Simulation summary

formula; case; method; remark; result
amorphous 2:1:2 indium-gallium-zinc oxide; O atom (bonded to 2 In, 1 Ga and 1 Zn at 1.91 to 2.30 Å), defect-free, quenched sample 3; HSE06 on r2SCAN geometries; "such values missed their lab check; a learned potential made the glass"; quadrupole coupling C_Q of ¹⁷O -1.99 MHz
InGaZnO4 (amorphous, low density, 5.24 g/cm³); "O atom (bonded to 1 In, 2 Ga and 1 Zn; 3.80 Å from the defect) at an O vacancy holding one H (charge -1; as H on metal; the missing O was bonded to 1 Ga and 2 Zn; nearest metals Zn at 1.3 Å, Zn at 1.6 Å, Ga at 1.7 Å, In at 3.1 Å and Zn at 3.5 Å)"; LAK on r2SCAN geometries; "such values missed their lab check; a learned potential made the glass; metals trap two of the electrons, and in HSE06 such forms are almost never as stable as charge +1"; quadrupole coupling C_Q of ¹⁷O -1.75 MHz
amorphous 3:2:1 indium-gallium-zinc oxide; O atom (bonded to 3 In and 1 Ga at 2.00 to 2.20 Å), defect-free, quenched sample 2; r²SCAN; "such values missed their lab check; a learned potential made the glass"; "quadrupole coupling C_Q of ¹⁷O 2.01 MHz; field-gradient asymmetry η 0.10"
amorphous 3:1:1 indium-gallium-zinc oxide; O atom (bonded to 3 In and 1 Zn at 2.00 to 2.29 Å), defect-free, quenched sample 2; r2SCAN with semicore states; "such values missed their lab check; a learned potential made the glass"; quadrupole coupling C_Q of ¹⁷O -2.10 MHz
amorphous 3:1:2 indium-gallium-zinc oxide; "O atom (bonded to 3 In and 1 Zn; 3.83 Å from the defect) at interstitial H (charge -1; as H on metal; nearest metals Ga at 1.7 Å, In at 1.9 Å, Zn at 2.2 Å, Ga at 3.0 Å and In at 3.4 Å)"; LAK on r2SCAN geometries; "such values missed their lab check; a learned potential made the glass; the structure isn't a minimum in HSE06; usually not the lowest form at this charge"; quadrupole coupling C_Q of ¹⁷O 1.85 MHz
amorphous In-Zn-O with In:Zn = 1:1; "O atom (of a hydroxyl; neighbours Zn at 2.17 Å (which has 5 O), In at 2.28 Å (6 O), In at 2.30 Å (6 O); H at 0.972 Å; 0.97 Å from the defect) at interstitial H (charge -1; as a hydroxyl; nearest metals In at 2.3 Å, In at 2.7 Å, Zn at 2.8 Å, In at 2.8 Å and Zn at 3.0 Å)"; HSE06 on r2SCAN geometries; "such values missed their lab check; a learned potential made the glass; it may ionize in a larger cell; metals trap two of the electrons, and in HSE06 such forms are almost never as stable as charge +1; includes a lasting rearrangement of the glass"; "quadrupole coupling C_Q of ¹⁷O -6.52 MHz; field-gradient asymmetry η 0.48"
amorphous In-Ga-Zn oxide (In:Ga:Zn = 1:1:4); "O atom (bonded to 2 In and 2 Zn; 2.91 Å from the defect) at an O vacancy (charge 0; the missing O was bonded to 1 In, 1 Ga and 2 Zn; nearest metals Ga at 1.6 Å, Zn at 1.7 Å, In at 2.4 Å, Zn at 2.6 Å and Zn at 3.3 Å)"; r²SCAN; "such values missed their lab check; a learned potential made the glass"; "quadrupole coupling C_Q of ¹⁷O 3.43 MHz; field-gradient asymmetry η 0.77"
amorphous 4:2:3 indium-gallium-zinc oxide; "O atom (bonded to 1 In, 1 Ga and 2 Zn; 2.91 Å from the defect) at an O vacancy (charge 0; the missing O was bonded to 1 In, 1 Ga and 1 Zn; nearest metals Ga at 1.6 Å, Zn at 1.7 Å, In at 2.3 Å, In at 3.0 Å and Zn at 3.1 Å)"; r²SCAN; "such values missed their lab check; a learned potential made the glass"; "quadrupole coupling C_Q of ¹⁷O 1.29 MHz; field-gradient asymmetry η 0.80"